| Formula | Space group | Case | Method | Remark | Result |
|---|---|---|---|---|---|
| aqueous conversion of [TeO2(C6H4O2)(OH)2]²⁻ (octahedral, singlet, ligand bound by 2 phenolic O) to [TeO2(C6H5O2)(OH)3]²⁻ (octahedral, singlet, ligand bound by 1 phenolic O, protonated at phenolic O) | - | balanced by liquid water; ligand, in any protonation state: catecholate | ωB97M-V/SMD//B3LYP-D4 with no outer waters | not checked against measurements | ΔG°(25 °C) 29.3 kJ mol⁻¹ |
| IrO₂ (iridium(IV) oxide) | P4₂/mnm | Pd incorporated on the O sublattice | RPBE on r²SCAN geometries | not checked against measurements | heat of solution of palladium (references: bulk Pd, O₂) 5.51 eV |
| Ru(0001), with a full layer of H in fcc hollows | - | Si atom (bonded to H and N, and to 3 Ru of the surface) of intact adsorbed SiH3(NMe2), coverage 0.99 per nm² | r²SCAN+rVV10 | - | Si–H bond length 1.49 Å; Si–N bond length 1.76 Å; shortest adsorbate–surface Si–Ru distance 2.37 Å; longest Si–Ru bond length to the surface 2.86 Å; Δz above the uppermost heavy atom of the adsorbate-free surface 2.2 Å |
| grain boundary diffusion of Sn along the Σ3(111)[11̄0] symmetric tilt boundary of fcc Rh | - | - | DFT (PBEsol) | the same calculation in r2SCAN missed its lab check | Q ∥ [11̄0] (incl. any defect formation) 3.38 eV; Q ∥ [112̄] (incl. any defect formation) 3.38 eV; activation energy difference relative to bulk diffusion, along the easiest direction -0.37 eV; activation energy in the easiest direction minus the bulk value, plus the segregation energy -0.40 eV |
| amorphous In-Ga-O with In:Ga = 3:1 | - | O atom (bonded to 4 In; 3.89 Å from the defect) at an O vacancy holding two H (charge 0; as two H on metals; the missing O was bonded to 2 In and 2 Ga; nearest metals Ga at 1.8 Å, In at 2.3 Å, Ga at 2.5 Å, In at 2.6 Å and Ga at 3.5 Å) | LAK on r²SCAN geometries | such values missed their lab check; a learned potential made the glass | ¹⁷O quadrupole coupling C_Q (eQV_zz/h) -1.74 MHz |
| SiO₂ film on the GaN(11̄00) substrate | - | N atom (bonded to 4 Ga at 1.95 to 1.97 Å; 3.2 Å from the defect's centre; 3.4 Å into the GaN from the interface) at an N vacancy (charge +1; 4.4 Å into the GaN from the interface) in a stack | HSE06 ΔSCF | atoms' shifts narrowly missed their lab check; one small model of the interface | N 1s binding energy shift with respect to the same atom without the defect 0.45 eV |
| wurtzite aluminium nitride | - | interstitial N adjacent to Ge incorporated on the Al sublattice, charge +1, spin 1/2, about Cs symmetry, nucleus: Al with 4 N at 1.84 to 1.88 Å, 2.54 Å from the atom with the most spin, mean of 2 alike | r²SCAN on HSE06 geometries | the isotropic part lacks core polarization | isotropic hyperfine parameter a for ²⁷Al 56.5 MHz; axial part b of the aluminum-27 hyperfine interaction (A∥ = A_iso + 2b) 8.16 MHz |
| amorphous Ga-Zn oxide (Ga:Zn = 5:1) | - | O atom (neighbours Ga at 1.80 Å (which has 4 O), Ga at 1.85 Å (5 O), Ga at 1.88 Å (5 O)), defect-free, quenched sample 4, 1 eV broadening, energy scale calibrated to ZnO's measured peak | LAK with a full core hole on r²SCAN geometries | such values missed their lab check; a learned potential made the glass | oxygen K-edge XAS onset (0.25 Mb cross-section threshold) 532.96 eV; O K-edge XAS centroid (528–548 eV) 539.57 eV; energy position of peak 1 of 3 in the O K-edge X-ray absorption near-edge structure 534.7 eV; O K-edge photoabsorption peak location (no. 2 of 3) 538.1 eV; position of the 3rd of 3 oxygen K-edge X-ray absorption peaks 540.9 eV |
| TaTiN₂ | I4₁/amd | Fe interstitial, atomically ordered alloy | optB86b-vdW on r²SCAN geometries | not checked against measurements | Fe defect formation energy (reference: elemental bulk Fe) 5.55 eV |
| gas-phase insertion NbH3Cp2 + SiF2 → NbH2(SiHF2)Cp2 | - | - | ωB97X-D3(BJ) | - | entropy of activation at 298 K with respect to the free reactants (singlet channel, 1 bar standard state) -171.1 J/(mol K); ΔZPVE from the separated reactants to the singlet TS 6.2 kJ mol⁻¹ |
| amorphous In-Ga-Zn oxide (In:Ga:Zn = 4:2:3) | - | H atom (neighbours Zn at 1.58 Å (which has 3 O), Ga at 1.79 Å (4 O); nearest O at 2.39 and 2.56 Å) at an O vacancy with one H 3.1 Å away (charge 0; as H on metal; the missing O was bonded to 1 In, 1 Ga and 2 Zn; the metals nearest to the vacant site are Zn at 1.9 Å, In at 2.2 Å, In at 2.4 Å, Ga at 2.7 Å and Ga at 3.4 Å) | HSE06 on r²SCAN geometries | a learned potential made the glass; it may ionize in a larger cell; this form is never the stable one in HSE06 | site-projected s spin magnetisation (PAW sphere) 0.004 electrons |
| amorphous 1:3:6 indium-gallium-zinc oxide | - | O atom (neighbours Ga at 1.77 Å (which has 4 O), Ga at 1.91 Å (4 O), Zn at 2.07 Å (4 O); 2.45 Å from the defect) at interstitial H (charge -1; as H on metal; nearest metals Zn at 1.7 Å, Ga at 1.7 Å, Zn at 2.5 Å, Zn at 2.9 Å and Zn at 3.1 Å) | r2SCAN meta-GGA | not checked against measurements; a learned potential made the glass; usually not the lowest form at this charge; without the cell's charged background, about 0.2 eV higher per unit of positive charge; with the core hole its sign may differ | initial-state ΔBE(O 1s) vs. the O mean in the defect-free film -0.50 eV; initial-state oxygen 1s core-electron binding energy minus that of the same atom without the defect -1.10 eV |
| cubic Y2O3 | Ia-3 | N on O's site next to N on O's site, charge +2, spin 1, about C2 symmetry, nucleus: Y with 4 O at 2.18 to 2.21 Å and 2 N at 2.36 Å, 2.36 Å from the atom with the most spin | DD-PBE0 on HSE06 geometries | the isotropic part lacks core polarization | isotropic hyperfine constant a of yttrium-89 8.55 MHz; axial component b of the ⁸⁹Y hyperfine tensor (where A∥ = a + 2b) -3.28 MHz |
| initially clean Al(110) with 13.3 F atoms added per nm² | - | recoil ejection of AlF from the surface, AlF with its shared ligands kicked outward normal to the surface, its Al bonded to 1 surface Al and 5 surface F atoms, its F atoms making 1 bonds to surface Al, Al 2.37 Å under the uppermost atom, 0.90 nm², 0 K, one run at 12.36 eV recoil | r²SCAN molecular dynamics | - | AlF restoring force (t = 103 fs) 0.28 eV/Å; AlF restoring force (t = 129.15 fs) 0.25 eV/Å |
| amorphous 2:3:1 indium-gallium-zinc oxide | - | nearest metal to an H on metal at interstitial H (charge -1) | r²SCAN ΔSCF | not checked against measurements; a learned potential made the glass; without the cell's charged background, about 0.2 eV higher per unit of positive charge; some sites include a lasting rearrangement of the glass; most sites probably have a lower form | Zn 2p BE shift vs. the defect-free film's Zn mean (average of 6 Zn sites) 0.01 eV; lowest Zn 2p binding energy shift among 6 Zn sites with respect to the Zn average in the defect-free film -0.31 eV; Zn 2p core-level binding energy shift relative to the Zn average in the defect-free film (maximum over 6 sites where the atom is Zn) 0.70 eV; mean Zn 2p binding-energy shift of the 3 sites coordinated by 3 O and 1 H, referenced to the mean for Zn in the defect-free film 0.27 eV; mean Zn 2p binding-energy shift of the 3 sites coordinated by 4 O and 1 H, referenced to the mean for Zn in the defect-free film -0.25 eV |
| elemental silicon-I | - | substitutional Te dopant adjacent to a substitutional Ga dopant, ground-state configuration in each charge state | DD-r²SCAN | - | (0/+1) CTL above the VBM 1.00 eV; d(E_T − E_V)/dp, +1/0 level -10 meV/GPa; linear pressure coefficient of E_CBM − ε(+1/0) -7 meV/GPa |
| AlFI₂ + HI → AlI₃ + HF (gas-phase protonolysis) | - | - | PW6B95-D3(BJ)//ωB97X-D3(BJ) | the same calculation in ωB97M-V missed its lab check on activation energies; the saddle lies below the separated products | activation enthalpy at 298 K relative to the separated reactants on the singlet surface 0.0 kJ mol⁻¹ |
| a free-standing (0001) film of 7 cation layers cut from wurtzite (P63mc) AlN | - | 2×2 cell, with 3 × (OH⁻ added on the positive face and H⁺ added on the negative face), doped with 1 Y for Al per 33 Å² cell, dopants in the outermost cation layer at the polarization's negative face | PBEsol on r²SCAN+rVV10 geometries | the same calculation in r2SCAN+rVV10 missed its lab check; includes a lasting rearrangement of the host | dopant segregation energy E_seg referenced to the film's middle layers (negative when segregation is favoured) 0.006 eV per Y |
| YAG (yttrium aluminium garnet) | Ia3̄d | Ir incorporated on the Y sublattice | G0W0 from r²SCAN + r²SCAN relaxation energies | spin-orbit coupling matters here, and is left out; less sure for a partly filled d or f shell; an unsure finite-size correction; the carriers may be the host's own; a charge may not be stable; the host's gap may be too narrow; not converged with the cell's size; not checked against measurements | (+2/+3) CTL above the VBM 0.63 eV |
| excess nitrogen atom in a-Ta₇₅Si₂₅ | - | avg. over cells, lowest-energy site occupancy 1/2, equilibrium with N₂ (ideal gas) | r2SCAN meta-GGA | not checked against measurements; the glass itself settled at a site, which makes this unsure; a most stable site has a host atom moved to another place, and a lower one may have been missed; a learned potential made the glass | decadic logarithm of the 25 °C gas pressure in bars -93.9; decadic logarithm of the 100 °C gas pressure in bars -73.2; decadic logarithm of the 400 °C gas pressure in bars -36.5 |
| amorphous Ga-Zn-O with Ga:Zn = 1:1 | - | O atom (bonded to 2 Ga and 1 Zn; 3.98 Å from the defect) at an O vacancy holding one H (charge -1; as H on metal; the missing O was bonded to 1 Ga and 3 Zn; nearest metals Zn at 1.7 Å, Ga at 1.7 Å, Zn at 1.8 Å, Zn at 2.1 Å and Zn at 3.7 Å) | HSE06 on r²SCAN geometries | such values missed their lab check; a learned potential made the glass; it may ionize in a larger cell; metals trap two of the electrons | ¹⁷O quadrupole coupling C_Q (eQV_zz/h) 5.51 MHz |
| polar orthorhombic (Pca21) Hf₀.₅Zr₀.₅O₂ | - | lattice-matched to the polar phase's (101) plane under +3% biaxial strain, own minimum-energy orientation, cation disorder from a single Hf₁₆Zr₁₆O₆₄ SQS | DFT (PBEsol) | not checked against measurements | energy difference from the polar Pca2_1 film, E − E_film(Pca2_1) 0.0 meV per formula unit |
| In₂O₃ in the amorphous state | - | In atom (bonded to 4 O; to 5 O without the defect; 3.34 Å from the defect) at two interstitial H from a split H2 (charge 0; as one H on metal and a hydroxyl; the metals nearest to either H are In at 1.7 Å, In at 2.7 Å, In at 2.8 Å, In at 2.9 Å and In at 3.2 Å) | r2SCAN meta-GGA | not checked against measurements; a learned potential made the glass; includes a lasting rearrangement of the glass; with the core hole its sign may differ | initial-state ΔBE(In 1s) vs. the In mean in the defect-free film 0.60 eV; initial-state indium 1s core-electron binding energy minus that of the same atom without the defect 0.03 eV |
| amorphous In-Ga-Zn oxide (In:Ga:Zn = 2:1:1) | - | In atom (neighbours O at 2.08, 2.10, 2.12 and 2.38 Å; nearest metal Ga at 3.13 Å; 1.92 Å from the defect) with the most spin in its sphere at an O vacancy with one H 2.3 Å away (charge 0; as H on metal; the missing O was bonded to 4 In; the metals nearest to the vacant site are In at 1.9 Å, In at 2.3 Å, In at 2.6 Å, In at 2.8 Å and In at 3.5 Å) | HSE06 on r²SCAN geometries | a learned potential made the glass; this form is never the stable one in HSE06 | site-projected s spin magnetisation (PAW sphere) 0.122 electrons; p-projected spin density integrated over the atomic PAW sphere 0.084 electrons; atomic d spin population ρ_d within the PAW radius 0.006 electrons |